Relaxed structures from a DFT study of an O vacancy near the interface of SiO2 on the polar faces of Al0.25Ga0.75N

They can include metastable forms and reference structures, such as a clean host or a free molecule. Learned potentials proposed many of the starting structures, and made any amorphous part.

A reaction's end (Al20Ga59H7N75O72Si33, charge +1), relaxed in r2SCAN:
266
Lattice="11.4786 0 0 -0.4415 11.4701 0 0.8757 -0.6175 24.9292" pbc="T T T"
N 8.493 7.167 0.495
N 2.298 8.83 0.451
N 4.624 11.055 0.584
N 9.403 4.148 0.689
N 3.295 5.71 0.726
N 0.16 6.439 0.709
N 5.421 7.926 0.689
N 6.24 4.887 0.751
N 10.754 9.556 0.85
N 7.785 10.319 0.847
N 1.88 0.408 0.87
N 10.374 1.125 0.934
N 7.224 1.897 0.873
N 1.035 3.387 0.851
N 4.133 2.69 0.954
Ga 10.292 7.704 1.232
Ga 4.094 9.294 1.214
Ga 6.791 0.077 1.347
Ga 3.746 0.841 1.304
Ga 11.155 4.692 1.337
Ga 8.03 5.398 1.253
Ga 1.921 7.024 1.269
Ga 7.219 8.509 1.305
Al 1.052 10.058 1.281
Ga 9.014 2.384 1.407
Ga 2.787 3.968 1.428
Al 5.02 6.168 1.379
Al 9.486 10.848 1.439
Al 0.594 1.649 1.458
Ga 5.909 3.164 1.502
N 8.036 5.445 3.246
N 10.278 7.716 3.218
N 4.11 9.223 3.224
N 1.105 9.978 3.203
N 6.776 0.084 3.305
N 3.731 0.851 3.285
N 0.63 1.641 3.325
N 11.173 4.686 3.286
N 5.009 6.216 3.284
N 1.976 7.008 3.262
N 7.162 8.482 3.26
N 9.447 10.791 3.317
N 8.976 2.402 3.356
N 5.909 3.204 3.419
N 2.811 3.993 3.365
Ga 1.955 0.324 3.868
Ga 10.328 1.122 3.926
Ga 4.122 2.649 3.946
Ga 1.034 3.434 3.943
Ga 9.395 4.211 3.92
Al 6.322 4.974 3.922
Al 3.266 5.744 3.909
Ga 0.168 6.476 3.871
Ga 8.516 7.218 3.887
Al 5.426 7.986 3.864
Al 2.387 8.755 3.88
Ga 10.787 9.496 3.859
Ga 7.662 10.27 3.912
Ga 4.574 11.017 3.914
Ga 7.208 1.87 3.962
N 1.947 0.337 5.82
N 6.33 4.974 5.826
N 3.239 5.751 5.82
N 8.525 7.244 5.848
N 5.42 8.025 5.784
N 2.414 8.733 5.815
N 10.783 9.508 5.816
N 10.324 1.114 5.871
N 7.188 1.839 5.904
N 4.114 2.646 5.896
N 1 3.444 5.879
N 9.447 4.22 5.874
N 0.193 6.443 5.855
N 7.626 10.309 5.881
N 4.6 11.005 5.892
Ga 8.977 2.407 6.432
Al 1.933 6.978 6.419
Ga 10.308 7.732 6.442
Ga 1.07 10.029 6.44
Ga 9.438 10.777 6.433
Al 6.765 0.088 6.475
Ga 3.703 0.837 6.481
Ga 0.632 1.623 6.454
Ga 5.896 3.189 6.483
Ga 2.781 3.957 6.461
Al 11.189 4.691 6.456
Ga 8.085 5.464 6.518
Ga 5.014 6.248 6.503
Ga 7.181 8.502 6.489
Al 4.149 9.252 6.452
N 1.938 6.955 8.327
N 6.759 0.112 8.385
N 0.67 1.575 8.404
N 8.966 2.402 8.356
N 5.862 3.232 8.449
N 2.808 3.914 8.408
N 11.191 4.652 8.353
N 10.283 7.752 8.395
N 4.193 9.229 8.382
N 1.09 10.091 8.413
N 9.451 10.768 8.388
N 3.676 0.878 8.455
N 8.043 5.449 8.485
N 5.066 6.252 8.512
N 7.143 8.482 8.469
Ga 10.319 1.136 8.895
Al 4.117 2.674 8.946
Ga 0.128 6.452 8.934
Ga 2.392 8.75 8.914
Ga 7.206 1.921 9.002
Ga 9.419 4.167 9.024
Ga 3.282 5.68 9.036
Ga 10.809 9.51 9.016
Ga 7.658 10.283 8.965
Ga 4.564 11.037 9.026
Al 1.957 0.363 9.053
Ga 1.036 3.373 9.06
Al 6.323 4.955 9.132
Ga 8.524 7.246 9.11
Al 5.439 8.009 9.164
N 10.296 1.17 10.795
N 4.082 2.717 10.789
N 0.162 6.474 10.862
N 2.379 8.673 10.854
N 7.71 10.32 10.909
N 1.979 0.376 11.034
N 7.247 1.918 10.969
N 0.983 3.26 11.033
N 9.431 4.095 10.952
N 3.213 5.711 11.031
N 10.858 9.548 11.013
N 6.319 4.934 11.099
N 8.546 7.262 11.068
N 4.553 11.017 11.066
Al 1.883 6.94 11.185
N 5.382 8.095 11.191
Ga 9.515 10.851 11.297
Ga 6.807 0.112 11.461
Ga 3.796 0.996 11.515
Al 9.018 2.355 11.535
Ga 11.207 4.663 11.521
Al 0.501 1.468 11.593
Ga 5.81 3.094 11.57
Ga 1.188 10.024 11.591
Ga 2.745 3.881 11.67
Ga 8.159 5.415 11.659
Ga 10.354 7.733 11.737
Ga 7.269 8.583 11.726
Al 3.946 9.317 11.671
Ga 4.985 6.215 11.815
O 5.096 1.965 13.043
O 11.394 0.531 13.067
O 2.628 9.755 13.101
O 9.147 1.898 13.244
H 2.817 3.781 13.188
H 10.59 7.887 13.246
O 7.207 0.187 13.33
O 11.393 5.15 13.255
H 7.623 1.081 13.442
O 8.689 5.287 13.375
O 7.726 9.179 13.437
O 5.01 6.033 13.642
Si 10.104 0.827 14.058
Si 10.083 5.23 14.177
Si 7.761 10.567 14.241
Si 5.179 2.311 14.649
O 3.316 7.729 14.588
O 6.384 3.426 14.745
Si 2.997 9.3 14.669
O 4.381 10.116 14.826
Si 4.152 6.378 14.965
O 3.711 2.753 15.136
O 10.108 3.921 15.12
O 2.99 5.269 15.245
O 10.129 6.509 15.197
O 10.691 1.422 15.442
O 5.602 1.05 15.559
O 1.137 3.269 15.624
O 6.856 10.513 15.592
Si 2.664 3.788 15.815
O 1.919 9.554 15.838
O 7.763 5.593 15.886
Si 5.307 10.944 15.865
Si 11.059 2.938 15.951
Si 7.115 4.087 16.052
O 5.049 6.613 16.333
Si 8.964 6.66 16.293
O 8.662 8.267 16.488
O 10.948 9.641 16.627
O 8.115 2.999 16.709
O 5.903 4.283 17.113
Si 0.988 9.389 17.179
Si 9.504 9.381 17.339
O 4.76 10.568 17.323
O 2.927 3.794 17.385
O 10.607 3.059 17.512
O 8.649 10.742 17.578
Si 5.576 5.775 17.661
O 9.466 6.187 17.755
O 1.086 7.928 17.914
Si 9.059 2.959 18.042
O 1.432 10.535 18.253
O 6.911 6.273 18.484
O 4.366 5.64 18.709
O 8.873 1.576 18.831
Si 3.11 4.61 18.75
O 9.891 8.905 18.838
Si 5.34 -0.464 18.886
Si 8.47 0.023 18.904
Si 8.421 5.772 18.926
O 6.89 -0.108 19.045
O 8.572 4.156 19.034
O 1.808 5.536 18.992
O 4.488 0.898 19.12
Si 1.375 7.066 19.29
Si 1.676 -0.374 19.782
O 3.393 3.43 19.802
O 4.441 9.727 19.786
O 2.095 1.176 19.976
O 2.603 7.81 20.027
Si 3.579 1.854 20.088
Si 9.939 9.837 20.18
O 8.633 10.771 20.223
O 11.177 10.867 20.193
O 8.893 6.478 20.293
O 11.561 6.904 20.272
Si 3.267 9.106 20.729
O 2.141 10.264 20.827
Si 10.171 7.122 21.062
O 10.005 8.715 21.319
O 4.337 1.894 21.509
O 5.801 -0.256 22.068
O 3.651 8.664 22.248
Si 5.253 1.153 22.592
O 10.102 6.454 22.567
O 5.352 4.176 23.237
O 1.561 7.304 23.239
O 6.154 8.63 23.156
O 11.483 4.271 23.286
O 2.756 4.691 23.348
O 6.451 1.928 23.373
O 10.202 1.906 23.385
O 8.784 4.099 23.386
O 7.399 6.245 23.4
O 1.555 0.873 23.498
O 4.68 6.602 23.542
Ga 6.024 10.37 23.514
O 8.211 -0.569 23.566
O 8.736 8.32 23.58
Si 2.703 8.372 23.554
O 10.346 10.339 23.618
O 4.141 0.633 23.734
Ga 7.022 3.71 23.728
Ga 1.195 5.566 23.68
Si 8.956 6.733 23.683
O 2.002 9.853 23.68
Si 10.213 3.452 23.798
Si 6.151 7.23 23.838
Ga 11.288 0.584 23.879
Si 4.207 5.067 23.85
Si 2.722 -0.064 24.036
Si 8.871 9.85 24.001
H 8.062 1.254 24.776
H 1.941 2.759 24.755
H 11.574 9.033 24.758
H 5.103 2.118 24.87

A reaction's end (Al20Ga59H7N75O72Si33, charge +1), relaxed in r2SCAN:
266
Lattice="11.4786 0 0 -0.4415 11.4701 0 0.8757 -0.6175 24.9292" pbc="T T T"
N 2.29 8.826 0.443
N 8.486 7.168 0.489
N 4.623 11.05 0.573
N 9.398 4.142 0.675
N 6.238 4.881 0.738
N 3.294 5.704 0.708
N 0.155 6.431 0.699
N 5.417 7.925 0.673
N 1.03 3.378 0.845
N 10.744 9.549 0.845
N 7.78 10.319 0.836
N 1.868 0.398 0.875
N 10.37 1.119 0.926
N 7.221 1.891 0.862
N 4.131 2.684 0.947
Ga 8.027 5.393 1.243
Ga 10.287 7.698 1.225
Ga 4.09 9.29 1.202
Ga 6.785 0.072 1.343
Ga 3.741 0.833 1.29
Ga 11.15 4.683 1.329
Ga 1.918 7.017 1.255
Ga 7.213 8.509 1.298
Al 1.042 10.049 1.28
Ga 9.009 2.378 1.4
Ga 2.784 3.961 1.414
Al 5.019 6.164 1.362
Al 9.479 10.843 1.434
Al 0.587 1.642 1.459
Ga 5.908 3.157 1.492
N 8.036 5.431 3.234
N 1.974 6.996 3.245
N 10.274 7.707 3.209
N 4.107 9.212 3.212
N 1.099 9.967 3.2
N 6.776 0.072 3.299
N 3.728 0.838 3.272
N 0.624 1.629 3.325
N 8.975 2.387 3.348
N 11.169 4.672 3.279
N 5.011 6.203 3.266
N 7.161 8.472 3.25
N 9.443 10.781 3.31
N 5.913 3.188 3.407
N 2.811 3.979 3.353
Ga 1.954 0.314 3.862
Ga 10.323 1.107 3.929
Ga 4.127 2.632 3.932
Ga 1.034 3.422 3.935
Ga 9.391 4.192 3.914
Al 6.322 4.958 3.91
Al 3.267 5.732 3.888
Ga 0.166 6.466 3.854
Ga 8.513 7.204 3.877
Al 5.426 7.973 3.85
Al 2.385 8.744 3.867
Ga 10.78 9.487 3.855
Ga 7.662 10.259 3.91
Ga 4.573 11.006 3.904
Ga 7.211 1.856 3.962
N 1.949 0.324 5.814
N 6.333 4.947 5.812
N 3.243 5.737 5.793
N 0.19 6.432 5.834
N 8.524 7.219 5.836
N 5.421 8.005 5.767
N 2.411 8.72 5.8
N 10.774 9.498 5.813
N 10.322 1.092 5.873
N 7.198 1.815 5.906
N 4.127 2.622 5.878
N 1.004 3.427 5.873
N 9.443 4.189 5.867
N 7.628 10.289 5.879
N 4.604 10.991 5.877
Ga 2.802 3.939 6.427
Al 11.184 4.678 6.429
Al 1.934 6.958 6.394
Ga 10.303 7.718 6.427
Al 4.152 9.238 6.431
Ga 1.065 10.017 6.426
Al 6.766 0.066 6.477
Ga 3.708 0.818 6.477
Ga 0.628 1.603 6.45
Ga 8.982 2.378 6.455
Ga 5.906 3.162 6.487
Ga 8.085 5.438 6.509
Ga 5.02 6.223 6.481
Ga 7.181 8.48 6.479
Ga 9.432 10.762 6.452
N 11.181 4.649 8.317
N 1.94 6.929 8.3
N 4.197 9.211 8.347
N 6.761 0.076 8.383
N 0.667 1.562 8.404
N 8.98 2.355 8.388
N 2.848 3.895 8.363
N 10.274 7.74 8.38
N 1.079 10.079 8.4
N 9.441 10.749 8.421
N 3.68 0.855 8.451
N 5.883 3.19 8.455
N 8.048 5.41 8.474
N 5.08 6.211 8.481
N 7.142 8.446 8.453
Al 4.133 2.646 8.947
Ga 0.124 6.444 8.898
Ga 2.397 8.736 8.861
Al 1.959 0.348 9.047
Ga 10.337 1.107 8.951
Ga 7.211 1.863 9.041
Ga 1.065 3.395 8.964
Ga 9.426 4.134 9.02
Ga 3.297 5.658 9.006
Ga 10.808 9.487 9.013
Ga 7.633 10.242 8.989
Ga 4.571 11.011 9.042
Al 6.333 4.917 9.134
Ga 8.519 7.207 9.095
Al 5.426 7.97 9.124
N 4.104 2.689 10.795
N 0.156 6.488 10.826
N 2.371 8.662 10.78
N 10.35 1.109 10.9
N 1.047 3.353 10.883
N 7.684 10.235 10.937
N 1.962 0.377 11.038
N 7.261 1.841 11.002
N 9.458 4.044 10.953
N 3.227 5.706 11.001
N 8.537 7.199 11.047
N 10.85 9.523 11.041
N 6.338 4.891 11.113
Al 1.89 6.933 11.121
N 5.335 8.031 11.096
N 4.54 10.98 11.061
Ga 9.456 10.788 11.244
Ga 11.244 4.67 11.442
Ga 3.801 0.962 11.506
Al 0.593 1.644 11.524
Ga 1.198 9.998 11.546
Ga 6.806 0.055 11.643
Al 9.008 2.3 11.57
Ga 5.838 3.04 11.595
Ga 2.774 3.889 11.641
Al 3.94 9.266 11.613
Ga 8.183 5.363 11.667
Ga 10.329 7.704 11.718
Ga 7.188 8.472 11.693
Ga 4.99 6.19 11.802
O 5.141 1.956 13.069
O 2.523 9.595 13.052
O 11.796 1.802 13.229
H 2.797 3.788 13.162
O 11.505 5.165 13.188
H 10.48 7.804 13.249
O 9.152 1.976 13.298
O 7.044 -0.193 13.396
O 8.803 5.197 13.386
O 7.193 8.667 13.498
O 5.015 6.059 13.637
Si 10.501 2.055 14.118
Si 10.217 5.188 14.119
Si 7.272 10.092 14.263
H 8.7 10.412 14.536
Si 5.26 2.308 14.665
O 3.54 7.883 14.719
Si 2.896 9.35 14.661
O 6.401 3.487 14.763
O 3.967 10.528 14.827
O 10.412 3.659 14.893
Si 4.249 6.449 15.001
O 3.787 2.797 15.145
O 3.06 5.355 15.29
O 10.274 6.259 15.325
O 5.727 1.114 15.647
O 10.851 1.5 15.625
O 6.427 10.123 15.663
O 7.801 5.603 15.848
O 1.754 9.45 15.784
O 1.285 3.415 15.921
Si 2.852 3.871 15.899
Si 5.087 10.995 15.897
Si 7.144 4.117 16.059
Si 11.27 2.973 16.225
Si 9.025 6.585 16.31
O 5.13 6.585 16.391
O 8.724 8.184 16.4
O 8.247 3.083 16.645
O 10.883 9.698 16.647
O 6.018 4.291 17.208
Si 0.914 9.402 17.175
Si 9.43 9.37 17.279
O 3.236 3.854 17.441
O 4.486 10.675 17.353
O 8.508 10.69 17.487
O 10.62 3.259 17.652
Si 5.634 5.782 17.735
O 9.483 6.131 17.791
O 1.008 7.956 17.939
Si 9.034 2.996 18.068
O 1.41 10.56 18.221
O 6.96 6.333 18.525
O 8.882 1.549 18.727
Si 8.388 0.01 18.812
Si 3.186 4.662 18.822
O 4.468 5.661 18.843
O 9.769 8.88 18.79
Si 5.237 -0.384 18.888
O 6.805 -0.047 18.938
O 1.855 5.579 18.92
Si 8.432 5.771 18.973
O 8.498 4.141 19.083
O 4.448 1.001 19.19
Si 1.376 7.086 19.281
Si 1.611 -0.369 19.753
O 4.386 9.813 19.818
O 3.281 3.478 19.901
O 2.028 1.18 19.987
O 2.615 7.827 20.001
Si 9.858 9.832 20.114
O 8.543 10.762 20.14
O 11.091 10.873 20.09
Si 3.493 1.896 20.157
O 8.93 6.45 20.335
O 11.587 6.895 20.292
Si 3.221 9.139 20.727
O 2.037 10.245 20.813
Si 10.198 7.135 21.08
O 9.99 8.733 21.274
O 4.234 1.907 21.588
O 5.797 -0.226 22.052
O 3.622 8.696 22.242
Si 5.22 1.158 22.607
O 10.133 6.487 22.591
O 6.142 8.637 23.136
O 5.362 4.206 23.203
O 1.559 7.294 23.226
O 11.478 4.264 23.268
O 2.755 4.69 23.332
O 6.415 1.94 23.382
O 10.201 1.901 23.37
O 8.78 4.093 23.366
O 7.402 6.254 23.386
O 8.204 -0.563 23.549
O 1.557 0.871 23.495
O 4.67 6.615 23.529
Ga 6.016 10.378 23.494
O 8.725 8.33 23.563
Si 2.688 8.372 23.552
O 10.34 10.341 23.606
Ga 7.018 3.717 23.719
Ga 1.189 5.557 23.671
Si 8.956 6.747 23.682
O 1.966 9.842 23.688
O 4.144 0.585 23.758
Si 10.208 3.447 23.784
Si 4.206 5.074 23.831
Si 6.147 7.237 23.821
Ga 11.287 0.583 23.874
Si 2.706 -0.08 24.045
Si 8.864 9.858 23.992
H 1.934 2.743 24.748
H 8.062 1.244 24.765
H 11.567 9.029 24.753
H 5.115 2.114 24.864

A reaction's end (Al20Ga59H7N75O72Si33, charge +1), relaxed in r2SCAN:
266
Lattice="11.4786 0 0 -0.4415 11.4701 0 0.8757 -0.6175 24.9292" pbc="T T T"
N 2.297 8.831 0.448
N 8.492 7.167 0.496
N 4.623 11.057 0.585
N 9.402 4.148 0.689
N 3.293 5.71 0.726
N 0.159 6.439 0.71
N 5.42 7.926 0.69
N 6.239 4.887 0.751
N 10.754 9.557 0.849
N 7.784 10.32 0.848
N 1.879 0.408 0.865
N 10.373 1.125 0.933
N 7.223 1.898 0.873
N 1.033 3.387 0.852
N 4.131 2.69 0.953
Ga 10.292 7.705 1.233
Ga 4.093 9.294 1.213
Ga 6.79 0.078 1.349
Ga 3.744 0.842 1.306
Ga 11.153 4.692 1.34
Ga 8.029 5.397 1.255
Ga 1.92 7.026 1.269
Ga 7.218 8.51 1.306
Al 1.052 10.059 1.281
Ga 9.013 2.385 1.407
Ga 2.785 3.968 1.429
Al 5.018 6.168 1.379
Al 9.485 10.849 1.44
Al 0.593 1.649 1.457
Ga 5.907 3.164 1.502
N 8.035 5.445 3.247
N 10.277 7.718 3.218
N 4.108 9.224 3.223
N 1.104 9.98 3.204
N 6.774 0.085 3.306
N 3.727 0.853 3.286
N 0.628 1.641 3.325
N 11.171 4.686 3.289
N 5.007 6.216 3.284
N 1.975 7.01 3.262
N 7.16 8.482 3.26
N 9.447 10.792 3.317
N 8.975 2.403 3.356
N 5.907 3.204 3.419
N 2.808 3.994 3.367
Ga 1.952 0.326 3.872
Ga 10.326 1.122 3.929
Ga 4.12 2.65 3.947
Ga 1.032 3.433 3.946
Ga 9.393 4.21 3.923
Al 6.32 4.975 3.922
Al 3.264 5.745 3.91
Ga 0.168 6.477 3.872
Ga 8.515 7.219 3.887
Al 5.424 7.986 3.863
Al 2.386 8.757 3.881
Ga 10.786 9.498 3.861
Ga 7.662 10.271 3.913
Ga 4.571 11.017 3.913
Ga 7.208 1.872 3.962
N 1.943 0.34 5.825
N 6.327 4.976 5.826
N 3.237 5.752 5.82
N 8.525 7.244 5.846
N 5.416 8.027 5.782
N 2.412 8.736 5.815
N 10.781 9.51 5.818
N 10.321 1.114 5.874
N 7.189 1.842 5.904
N 4.112 2.647 5.896
N 0.997 3.442 5.883
N 9.445 4.219 5.878
N 0.192 6.444 5.856
N 7.624 10.31 5.881
N 4.597 11.007 5.888
Ga 8.977 2.405 6.441
Al 1.933 6.981 6.421
Ga 10.307 7.733 6.442
Ga 1.069 10.03 6.444
Ga 9.436 10.779 6.438
Al 6.76 0.091 6.471
Ga 3.701 0.838 6.483
Ga 0.626 1.622 6.465
Ga 5.894 3.19 6.484
Ga 2.779 3.958 6.462
Al 11.188 4.691 6.457
Ga 8.082 5.465 6.517
Ga 5.012 6.25 6.505
Ga 7.178 8.501 6.484
Al 4.148 9.255 6.455
N 1.938 6.959 8.329
N 6.752 0.118 8.373
N 0.658 1.572 8.42
N 8.968 2.399 8.37
N 5.86 3.234 8.448
N 2.804 3.916 8.409
N 11.191 4.654 8.354
N 10.282 7.754 8.396
N 4.193 9.234 8.383
N 1.088 10.093 8.418
N 9.448 10.769 8.395
N 3.672 0.881 8.453
N 8.04 5.451 8.485
N 5.064 6.254 8.514
N 7.14 8.477 8.459
Ga 10.312 1.129 8.921
Al 4.114 2.675 8.944
Ga 0.13 6.456 8.933
Ga 2.395 8.755 8.919
Ga 7.198 1.917 9.006
Ga 9.419 4.173 9.017
Ga 3.28 5.681 9.037
Ga 10.809 9.51 9.017
Ga 7.64 10.284 8.954
Ga 4.565 11.045 9.039
Al 1.958 0.364 9.06
Ga 1.034 3.373 9.062
Al 6.32 4.955 9.133
Ga 8.521 7.25 9.107
Al 5.439 8.013 9.166
N 10.274 1.149 10.845
N 4.08 2.724 10.785
N 0.167 6.477 10.86
N 2.381 8.679 10.86
N 7.683 10.312 10.877
N 1.977 0.381 11.036
N 7.248 1.929 10.969
N 0.978 3.258 11.036
N 9.437 4.105 10.95
N 3.214 5.713 11.034
N 10.857 9.547 11.021
N 6.32 4.937 11.102
N 8.549 7.264 11.065
N 4.55 11.029 11.054
Al 1.888 6.947 11.188
N 5.385 8.099 11.197
Ga 9.471 10.808 11.279
Ga 6.809 0.126 11.54
Ga 3.803 1.002 11.525
Al 9 2.369 11.496
Ga 11.219 4.671 11.512
Al 0.504 1.466 11.608
Ga 5.808 3.091 11.572
Ga 8.156 5.427 11.646
Ga 1.191 10.031 11.595
Ga 2.748 3.88 11.669
Ga 10.354 7.735 11.736
Ga 7.276 8.597 11.736
Al 3.954 9.335 11.671
Ga 4.987 6.223 11.814
O 5.06 1.962 13.031
O 11.45 0.559 13.108
O 2.633 9.767 13.106
H 2.807 3.778 13.188
H 10.605 7.85 13.248
O 7.179 0.127 13.297
O 9.327 2.085 13.298
O 11.419 5.162 13.255
O 8.711 5.266 13.366
O 7.882 9.172 13.412
O 5.021 6.043 13.643
H 9.349 2.857 13.935
Si 10.156 0.733 14.101
Si 7.686 10.609 14.136
Si 10.107 5.252 14.161
Si 5.191 2.277 14.637
O 3.292 7.717 14.581
O 6.382 3.416 14.738
Si 3 9.295 14.67
O 4.396 10.078 14.842
O 10.086 3.84 15.011
Si 4.151 6.382 14.958
O 3.725 2.737 15.147
O 3.002 5.258 15.236
O 10.156 6.456 15.248
O 10.68 1.407 15.481
O 5.603 1.028 15.56
O 1.132 3.283 15.598
O 6.895 10.486 15.562
Si 2.677 3.778 15.804
O 1.915 9.55 15.835
Si 5.35 10.922 15.845
Si 11.071 2.931 15.944
O 7.758 5.587 15.874
Si 7.09 4.089 16.048
O 5.043 6.62 16.33
Si 8.958 6.642 16.31
O 8.669 8.244 16.491
O 10.941 9.644 16.62
O 8.111 3.014 16.696
O 5.884 4.288 17.109
Si 0.982 9.386 17.173
Si 9.496 9.375 17.332
O 4.825 10.551 17.318
O 2.895 3.794 17.38
O 10.593 3.133 17.481
O 8.634 10.73 17.575
Si 5.559 5.781 17.659
O 9.45 6.162 17.769
O 1.074 7.923 17.908
Si 9.051 2.975 18.033
O 1.429 10.53 18.247
O 6.896 6.269 18.487
Si 3.094 4.607 18.746
O 4.346 5.642 18.701
O 8.913 1.575 18.795
O 9.888 8.905 18.833
Si 5.358 -0.465 18.876
Si 8.476 0.03 18.899
Si 8.4 5.765 18.942
O 8.545 4.145 19.044
O 1.795 5.534 19
O 6.897 -0.067 19.071
O 4.48 0.886 19.096
Si 1.368 7.068 19.288
Si 1.682 -0.377 19.776
O 3.396 3.424 19.788
O 4.456 9.725 19.778
O 2.094 1.176 19.964
O 2.598 7.818 20.014
Si 3.582 1.846 20.072
Si 9.941 9.837 20.176
O 8.645 10.784 20.217
O 11.187 10.854 20.195
O 8.881 6.473 20.301
O 11.552 6.909 20.271
Si 3.277 9.108 20.719
O 2.158 10.273 20.818
Si 10.163 7.122 21.064
O 9.99 8.715 21.316
O 4.346 1.887 21.489
O 5.796 -0.262 22.072
O 3.652 8.656 22.238
Si 5.254 1.152 22.586
O 10.1 6.455 22.568
O 5.35 4.173 23.237
O 1.561 7.306 23.237
O 6.151 8.63 23.158
O 11.481 4.274 23.286
O 2.755 4.691 23.347
O 6.452 1.927 23.365
O 10.201 1.908 23.384
O 8.783 4.1 23.386
O 7.397 6.245 23.4
O 1.552 0.872 23.496
O 4.679 6.601 23.542
Si 2.706 8.373 23.548
Ga 6.023 10.37 23.518
O 8.21 -0.569 23.565
O 8.734 8.319 23.582
O 10.345 10.339 23.617
O 4.136 0.645 23.728
Ga 7.021 3.708 23.728
Ga 1.194 5.567 23.682
Si 8.954 6.732 23.686
O 2.011 9.856 23.67
Si 10.212 3.454 23.798
Si 6.149 7.23 23.84
Ga 11.285 0.584 23.879
Si 4.205 5.066 23.851
Si 2.722 -0.062 24.032
Si 8.87 9.85 24.002
H 8.062 1.254 24.776
H 1.939 2.76 24.755
H 11.573 9.034 24.757
H 5.098 2.117 24.868
